Calculated properties

harmonic transition-state theory on r²SCAN+rVV10//rev-vdW-DF2 predicts that Al–amidinate bond cleavage in Al(N(CH3)2)(Me-amd)* yielding Al(N(CH3)2)* + Me-amd* on RuAl(110) with Al/Ru termination (Me-amd: N,N'-dimethylacetamidinate) (remark: the same calculation in rev-vdW-DF2 missed its lab check on barriers; the slab's lower magnetic state isn't used) has a log10 of the forward rate constant in s⁻¹ at 200 °C of 6.1, a log10 of the forward rate constant in s⁻¹ at 300 °C of 7.2, a log10 of the forward rate constant in s⁻¹ at 400 °C of 7.9 and a 300 °C reverse rate constant per site at unit coverages, log10(k/s⁻¹) of 10.4.

LAK on r²SCAN geometries gives a Ga atom (bonded to 5 O; 3.13 Å from the defect) at interstitial H (charge -1; as H on metal; nearest metals In at 1.8 Å, In at 1.9 Å, In at 2.8 Å, Ga at 3.1 Å and In at 3.5 Å) in amorphous In-Ga-Zn oxide (In:Ga:Zn = 5:1:6) (remark: such values missed their lab check; a learned potential made the glass; usually not the lowest form at this charge; includes a lasting rearrangement of the glass) a C_Q(⁷¹Ga) of -8.9 MHz.

r²SCAN+rVV10 gives an N atom (in C6H19N3OTa; bonded to 2 C and Ta; accepting an H bond from O; one of 2 alike) of the adsorbed product of the step O-Ta(NMe2)4* + H2O → O-Ta(NMe2)3(OH)* + HNMe2 (earlier: Ta(NMe2)5 binds at O-H and loses NMe2 as HNMe2) on hydroxylated m-HfO2(-111) slab with 2.3 singly coordinated and 2.3 bridge-bonded OH groups per nm² of surface (adsorbed at a surface density of 0.76 × 10¹⁴ per cm²) (remark: the product may have lower forms) a smallest bond length d(N–C) of 1.45 Å, a distance from N to its farthest bonded C neighbor of 1.46 Å, a N-Ta bond distance of 2.04 Å, an accepted H-bond length (H···acceptor, O donor) of 2.23 Å and a height along the surface normal, measured from the adsorbate-free slab's topmost heavy atom of 2.2 Å.

PBEsol on r²SCAN geometries predicts that V dissolved in hexagonal rhenium [#194] (remark: the same calculation in r2SCAN missed its lab check on differences between solutes) has a Q_vac (equilibrium, from the most stable site) of 4.93 eV.

PBEsol gives polar orthorhombic Hf0.5Zr0.5O2 (space group 29) with cation-site Gd at 12.5% and compensating O vacancies on 3.12% of the O sublattice ((001) film under 0% biaxial strain, one quasirandom Hf14Zr14Gd4O62 supercell, lowest of the unconstrained polarization-reversal paths found, 32 f.u. reversed) (remark: not checked against measurements) a ferroelectric switching barrier of 62.2 meV per formula unit.

r2SCAN predicts that hexagonal tantalum(III) nitride [#189] (ε phase) has a net Bader charge of N on the site with 5 Ta nearest neighbors of -1.69 e, a net Bader charge of Ta on the site with 6 N nearest neighbors of 1.89 e and a net Bader charge of Ta on the site with 3 N nearest neighbors of 1.28 e.

ωB97M-V//r²SCAN+rVV10 with a CCSD(T) cluster correction predicts that the reaction O-H* + BCl3 → O-BCl2* + HCl (first ligand exchange) on hydroxylated α-cristobalite SiO2(101) with 4.9 single silanols per nm² (A = 1.63 nm² per surface cell) (remark: r2SCAN+rVV10 missed its lab check on barriers; a lower path may exist; other bonds change too) has an activation energy from the adsorbed state of 0.41 eV and an overall reaction barrier, maximum energy rise from any state to a subsequent state, including product desorption of 0.41 eV.

r2SCAN predicts that interstitial H in amorphous Al-Sn-Zn oxide (Al:Sn:Zn = 1:2:4) (charge -1, with H bonded to Zn at 1.86 Å, Sn at 1.88 Å, and 2.50 Å from the nearest O) (remark: a learned potential made the glass; this method's wavenumbers just missed their lab check) has a highest harmonic vibrational frequency of H of 1449 cm⁻¹ and a Bader charge of H of -0.46 e.

r2SCAN predicts that cubic aluminum monophosphide [#216] (tensile loading in the [111] direction, uniaxial stress state) has an initial modulus of elasticity of 162 GPa.

PBE0-D3(BJ)//ωB97X-D3(BJ) gives the gas-phase protolysis Cu(dmap)2 + CH3CH(CH3)OH → Cu(CH3CH(CH3)O)(dmap) + Hdmap (Hdmap: 1-dimethylamino-2-propanol, dmap: 1-dimethylamino-2-propoxide) (remark: the same calculation in ωB97M-V missed its lab check on activation energies; the saddle lies below the separated products) a ΔH‡(298 K) relative to separated reactants on the doublet surface of -13.5 kJ/mol.

optB88-vdW//rev-vdW-DF2 predicts that the reaction NH2* + O* → NH* + OH* on Si/Ti-terminated C54-TiSi2(131) (axes a < b < c) (remark: not checked against measurements) has a surface reaction energy ΔE, each adsorbate in its own cell of 0.24 eV.

G0W0@ωB97X-D3(BJ)//ωB97X-D3(BJ) gives gaseous WCl5(NEtMe) (name: pentachloro(ethylmethylamido)tungsten) (remark: not checked against measurements) an electron binding energy of occupied level 13, numbered downward from the highest with degenerate levels taken together of 14.7 eV, an electron binding energy of occupied level 14, numbered downward from the highest with degenerate levels taken together of 14.8 eV, an electron binding energy of occupied level 15, numbered downward from the highest with degenerate levels taken together of 15.3 eV, an electron binding energy of occupied level 16, numbered downward from the highest with degenerate levels taken together of 16.0 eV, an electron binding energy of occupied level 17, numbered downward from the highest with degenerate levels taken together of 16.8 eV and an electron binding energy of occupied level 18, numbered downward from the highest with degenerate levels taken together of 17.6 eV.